First-principles data

Calculations on intermetallic TiAgAl6 (space group P4/mmm) with HISS (remark: without LO-TO splitting) yield a top optical phonon of 323 cm-1.